Calculated properties

[r²SCAN] Cd2Sn2AsP3 (space group Cm): ΔHf = -0.2 eV/atom
[GGA-PBE] TiSi2O6 (space group C2): ΔHf = -2.8 eV/atom